DFT results

When tetragonal Si₂GeC (P4̄m2) is calculated with GGA-PBEsol, the mean density of states in a window of roughly ±0.4 eV centred on E_F is 0.195 states/eV per atom.

We ran PBE+D3(BJ) on a neutral F interstitial in Mo2SSe2Te (P3m1) (24-atom cell, from the pure elements) and found that its formation energy E_f is 0.07 eV.

When the (11-20) surface of MgZnO2 (P-6m2) (8.8 Å film) is calculated with DFT-LDA, the IP is 4.87 eV.

We ran HSE06@PBE on the B1 lead telluride(110) surface (11.4 Å thick layer) and found that its calculated band gap is 0.55 eV. Measurements on bulk PbTe (rock-salt, Fm-3m) find a band gap of 0.3 eV.